rev-vdW-DF2 gives an adlayer of atomic Cl on W(110) (1.14 nm² cell) (remark: lies above a mixture of thinner and denser layers in rev-vdW-DF2) an average formation energy per adsorbate at a coverage of 11.4 nm⁻², relative to gas-phase Cl2 of -2.23 eV. HSE06-D3//r2SCAN+rVV10 gives 2,2,6,6-tetramethyl-3,5-heptanedione (enol) adsorbed on α-cristobalite SiO2(101) with 2.4 OSiMe3 and 2.4 OH per nm² (molecular adsorbate, areal density 0.61 nm⁻²) (remark: not checked against measurements; one of several forms of this termination) an electronic adsorption energy ΔE_ads, exothermic negative of -0.82 eV. PBEsol on r2SCAN geometries predicts that Si incorporated on the N sublattice (SiN) in Nb2N (P-31m) (lowest of the nonequivalent sites, elemental-reference or zero-vacancy-energy bounds for the rich limits, equilibrium with other compounds disregarded) (remark: not checked against measurements) has a dissolution energy of Si from bulk Si (Nb-rich) of 1.60 eV and a dissolution energy of Si from bulk Si (N-rich) of 4.82 eV. HISS predicts that N on O's site in amorphous In-Ga-Zn oxide (In:Ga:Zn = 1:3:2) (Fermi level at the conduction band minimum, against ½N2 and ½O2) (remark: a learned potential made the glass; not checked against measurements, and a related check on crystals missed) has a formation energy spread (1σ) over sites at charge +1 of 0.42 eV and a formation energy spread (1σ) over sites at charge -1 of 0.33 eV. ωB97M-V//ωB97X-D3(BJ) gives the gas-phase dissociation PGMEA⁺ (rearranged) → CH3OCH2CH(CH3)OCO + CH3⁺ (parent molecule: 1-methoxy-2-propyl acetate) (remark: not checked against measurements) a D(0 K) of 5.47 eV. optB88-vdW//rev-vdW-DF2 predicts that the reaction CH3NCH* → CH3N* + CH* on Al-terminated Al3Ti(110) (remark: the same calculation in rev-vdW-DF2 missed its lab check) has an Ea from the adsorbed reactant of 0.55 eV. ωB97M-V//ωB97X-D3(BJ) gives the gas-phase dissociative ionization e⁻ + Zr(NH2)3(NMe2) → Zr(NH2)2(NMe2) + NH2⁺ + 2 e⁻ (remark: not checked against measurements) a thermodynamic threshold energy at 0 K of 15.37 eV. ωB97X-D3(BJ) predicts that gaseous NbEtF4 (name: ethyltetrafluoroniobium) has a center-to-ligand Nb-C separation of 2.118 Å, a shortest Nb–F bond length (central atom to ligand) of 1.846 Å, a maximum Nb–F distance (central atom to ligand) of 1.877 Å, a C-Nb-F bond angle (min.) of 85 deg, a maximum bond angle θ(C-Nb-F) of 117 deg and a min ∠F-Nb-F of 91 deg. rev-vdW-DF2 gives Al(C2H5)2Cl(ads) → Al(C2H5)Cl(ads) + C2H5(ads) on mixed-terminated (Al/Sc) Al3Sc(111) (remark: this method missed its lab check) an Ea from the adsorbed reactant of 0.52 eV and a transition-state energy relative to the gas-phase reactant of -1.18 eV. ωB97M-V//ωB97X-D3(BJ) gives the gas-phase reaction between Ga(C2H5)3 and atomic H yielding Ga(C2H4)(C2H5)2 and H2 by abstraction a molar reaction enthalpy ΔrH at T = 298 K of -59.0 kJ mol⁻¹, a Gibbs free energy of reaction at 100 °C and 1 bar of -64.7 kJ mol⁻¹, a Gibbs free energy of reaction at 200 °C and 1 bar of -67.0 kJ mol⁻¹, a Gibbs free energy of reaction at 300 °C and 1 bar of -69.6 kJ mol⁻¹ and a Gibbs free energy of reaction at 400 °C and 1 bar of -72.3 kJ mol⁻¹. DFT-r2SCAN gives an O atom (bonded to 3 Ga; 3.10 Å from the defect) at interstitial H (charge -1; as a hydroxyl; nearest metals Ga at 2.2 Å, Ga at 2.7 Å, Ga at 3.0 Å, Ga at 3.2 Å and Ga at 3.3 Å) in Ga2O3 in the amorphous phase (remark: such values missed their lab check; a learned potential made the glass; metals trap two of the electrons, and in HSE06 such forms are almost never as stable as charge +1; includes a lasting rearrangement of the glass) a ¹⁷O QCC (C_Q) of 6.25 MHz and a quadrupolar asymmetry of 0.29. DFT (LDA) predicts that wurtzite AlN with Ga on 33.3% of the cation sites (stress-free, one quasi-random Al32Ga16N48 cell) has a clamped static relative permittivity perpendicular to the c axis of 8.58 and an εzz (static, z ∥ c) at constant strain of 9.81. binary-encounter-Bethe (BEB) theory on Hartree-Fock orbitals with an ωB97M-V threshold gives gaseous SeMe(vinyl) (name: methyl(vinyl)selenium) (remark: not checked against measurements) a total electron-impact ionization cross section at 10 eV of 0.527 Å², a total electron-impact ionization cross section at 12 eV of 1.14 Å², a total electron-impact ionization cross section at 15 eV of 2.60 Å², a total electron-impact ionization cross section at 20 eV of 5.17 Å², a total electron-impact ionization cross section at 30 eV of 8.81 Å² and a total electron-impact ionization cross section at 50 eV of 11.6 Å². PBEsol + non-self-consistent spin-orbit coupling on rescaled r2SCAN geometries predicts that Mo3Al (Pm-3n) (remark: not checked against measurements) has a bulk ballistic conductance per unit area along [10-1] at 300 K of 0.482 ×10¹⁵ S/m². harmonic transition-state theory on r2SCAN+rVV10//rev-vdW-DF2 predicts that BCl* + * → B* + Cl* on Ru(0001), with * a surface site (remark: the same calculation in rev-vdW-DF2 missed its lab check on barriers) has a base-10 logarithm of the forward reaction rate constant in s⁻¹ at 200 °C of 6.6, a base-10 logarithm of the forward reaction rate constant in s⁻¹ at 300 °C of 7.6, a base-10 logarithm of the forward reaction rate constant in s⁻¹ at 400 °C of 8.3 and a base-10 logarithm of the per-site reverse rate constant in s⁻¹ at 300 °C and unit coverages of 3.6. PBE0-D3(BJ)//ωB97X-D3(BJ) predicts that the formation of the BI⁺/Br⁻ ion pair in electron collisions with free BBrI molecules (remark: not checked against measurements) has a thermodynamic threshold energy at 0 K of 9.03 eV.